Calculated properties

compound & system & theory & remark & result \\
\hline
amorphous In-Ga-Zn oxide (In:Ga:Zn = 1:4:1) & O atom (bonded to 2 Ga and 1 Zn; 3.93 Å from the defect) at interstitial H (charge +1; as a hydroxyl; nearest metals Ga at 2.3 Å, Ga at 2.6 Å, In at 2.7 Å, Zn at 3.0 Å and Ga at 3.2 Å) & r²SCAN & such values missed their lab check; a learned potential made the glass & electric quadrupole coupling constant C_Q of the O-17 nucleus 5.04 MHz; asymmetry parameter η of the electric field gradient tensor 0.06 \\
amorphous In-Ga mixed oxide with a molar In-to-Ga ratio of 2:1 & O atom (bonded to 2 In and 1 Ga; 2.80 Å from the defect) at an O vacancy (charge 0; the missing O was bonded to 2 In and 2 Ga; nearest metals Ga at 1.6 Å, In at 2.1 Å, Ga at 2.2 Å, In at 2.4 Å and Ga at 3.4 Å) & LAK on r2SCAN geometries & such values missed their lab check; a learned potential made the glass; the structure isn't a minimum in HSE06 & electric quadrupole coupling constant C_Q of the O-17 nucleus 4.98 MHz \\
amorphous In-Ga oxide (In:Ga = 1:5) & O atom (bonded to 3 Ga; 3.70 Å from the defect) at interstitial H (charge +1; as a hydroxyl; nearest metals Ga at 2.3 Å, Ga at 2.5 Å, Ga at 2.6 Å, Ga at 3.0 Å and Ga at 3.2 Å) & r²SCAN & such values missed their lab check; a learned potential made the glass & electric quadrupole coupling constant C_Q of the O-17 nucleus 5.76 MHz; asymmetry parameter η of the electric field gradient tensor 0.52 \\
a-In–Ga–Zn–O with cation ratio In:Ga:Zn = 3:2:1 & O atom (bonded to 1 In and 2 Ga; 2.98 Å from the defect) at interstitial H (charge -1; as a hydroxyl; nearest metals Ga at 2.6 Å, In at 2.7 Å, In at 2.8 Å, In at 3.0 Å and In at 3.4 Å) & r²SCAN & such values missed their lab check; a learned potential made the glass; it may ionize in a larger cell; metals trap two of the electrons, and in HSE06 such forms are almost never as stable as charge +1; the sign means little, as η is near 1 & electric quadrupole coupling constant C_Q of the O-17 nucleus 3.96 MHz; asymmetry parameter η of the electric field gradient tensor 0.99 \\
a-In–Ga–Zn–O with cation ratio In:Ga:Zn = 2:3:1 & O atom (bonded to 1 In and 2 Ga; 3.05 Å from the defect) at an O vacancy (charge 0; the missing O was bonded to 1 In and 2 Ga; nearest metals Ga at 1.6 Å, Ga at 1.6 Å, In at 2.3 Å, Ga at 3.5 Å and Ga at 3.8 Å) & r²SCAN & such values missed their lab check; a learned potential made the glass & electric quadrupole coupling constant C_Q of the O-17 nucleus 5.81 MHz; asymmetry parameter η of the electric field gradient tensor 0.47 \\
amorphous Ga2O3 & O atom (bonded to 3 Ga; 3.26 Å from the defect) at an O vacancy with one H 2.6 Å away (charge -1; as H on metal; the missing O was bonded to 4 Ga; the metals nearest to the vacant site are Ga at 1.5 Å, Ga at 1.8 Å, Ga at 2.3 Å, Ga at 2.3 Å and Ga at 3.3 Å) & HSE06 on r2SCAN geometries & such values missed their lab check; a learned potential made the glass; metals trap two of the electrons & electric quadrupole coupling constant C_Q of the O-17 nucleus 5.68 MHz \\